Simulation summary

At the BEEF-vdW level, TaIrSi (F-43m) (-1.5% uniaxial strain along [111]) shows a strain energy per atom of 3.398 meV per atom and a stress along the uniaxial loading direction (positive for tension) of -4.116 GPa.
At the r2SCAN level, chalcopyrite AlCuTe<sub>2</sub> (+1.5% isotropic strain within the (100) plane) shows a strain energy per atom of 2.810 meV per atom and an average in-plane stress (σ<sub>xx</sub> + σ<sub>yy</sub>)/2 (tensile > 0) of 1.079 GPa.
According to PBEsol, Mg2HgZnTe4 (Pmm2) (+1.6% biaxial strain in the (100) plane, other dimensions held) has a strain energy per atom of 4.641 meV per atom and an average in-plane stress (σ<sub>xx</sub> + σ<sub>yy</sub>)/2 (tensile > 0) of 1.397 GPa.
At the SCAN level, AuLiO<sub>2</sub>Te<sub>2</sub>Y<sub>2</sub> (P-4m2, No. 115) (uniaxial strain ∥ [100]: +2.4%) shows a strain energy per atom of 4.231 meV per atom and a stress along the uniaxial loading direction (positive for tension) of 2.755 GPa.
According to r2SCAN, rocksalt CaO (Fm-3m, No. 225) (uniaxial strain ∥ [110]: +3%, transverse dimensions constant) has a strain energy per atom of 7.839 meV per atom and a stress along the uniaxial loading direction (positive for tension) of 6.193 GPa.
According to LDA, Cd<sub>3</sub>Mg<sub>2</sub>S<sub>5</sub> (Imm2, No. 44) (-1% isotropic strain within the (100) plane) has a strain energy per atom of 1.263 meV per atom and an average in-plane stress (σ<sub>xx</sub> + σ<sub>yy</sub>)/2 (tensile > 0) of -0.870 GPa.
According to rev-vdW-DF2, Janus SnSSe (P3m1) (+3% uniaxial strain along [11-20], other dimensions held) has a strain energy per atom of 6.973 meV per atom and a stress along the uniaxial loading direction (positive for tension) of 2.896 GPa.
At the MACE-MPA-0 (machine-learned potential) level, HW (P6<sub>3</sub>/mmc, No. 194) (-3% isotropic strain within the (0001) plane) shows a strain energy per atom of 18.41 meV per atom and an average in-plane stress (σ<sub>xx</sub> + σ<sub>yy</sub>)/2 (tensile > 0) of -10.52 GPa.
According to r2SCAN, half-Heusler GePdTi (-0.75% isotropic strain within the (110) plane) has a strain energy per atom of 1.716 meV per atom and an average in-plane stress (σ<sub>xx</sub> + σ<sub>yy</sub>)/2 (tensile > 0) of -1.952 GPa.
At the r2SCAN level, Cd<sub>3</sub>Hg<sub>2</sub>Se<sub>5</sub> (R3m, No. 160) (-1% isotropic strain within the (10-10) plane) shows a strain energy per atom of 1.208 meV per atom and an average in-plane stress (σ<sub>xx</sub> + σ<sub>yy</sub>)/2 (tensile > 0) of -0.666 GPa.
At the TM level, Mg5Se2Te3 (I-4m2) (+1.6% uniaxial strain along [001], other dimensions held) shows a strain energy per atom of 1.133 meV per atom and a stress along the uniaxial loading direction (positive for tension) of 0.771 GPa.
At the SevenNet-0 (machine-learned potential) level, CdIn<sub>2</sub>O<sub>6</sub>Zn<sub>2</sub> (R3m, No. 160) (under biaxial strain of +3% in the (11-20) plane, other dimensions fixed) shows a strain energy per atom of 19.70 meV per atom and an average in-plane stress (σ<sub>xx</sub> + σ<sub>yy</sub>)/2 (tensile > 0) of 6.987 GPa.